Computed values

At the HSE06 level, ZnPb3Se4 (#38) shows a theoretical bandgap energy of 0.89 eV.
At the HSE06 level, SrInBi (P3m1) shows a theoretical bandgap energy of 0.25 eV.
At the r2SCAN+D3(BJ)-ATM+SOC level, silver tetrachloroaurate (#15) (-2% equibiaxial strain in (001)) shows a theoretical bandgap energy of 0.81 eV.
At the LDA level, MoW3S3Se5 (#156) (-1% equibiaxial strain in (0001)) shows a theoretical bandgap energy of 0.61 eV.
According to DD-RSH-CAM, ordered CdS0.2Se0.8 (#160) has a theoretical bandgap energy of 1.90 eV.
According to HISS, CsCl-type LaIn has a theoretical bandgap energy of 0.00 eV.
At the r²SCAN level, Sb2Ge2O7 (C2/m) (at 12 GPa) shows a theoretical bandgap energy of 1.94 eV.
As measured, unstrained TaN (ε, hexagonal B35) has a band gap of 0 eV (a metal, no gap). According to PBEsol, TaN (I41md) (+1.6% biaxial strain in the (001) plane) has a theoretical bandgap energy of 0.63 eV.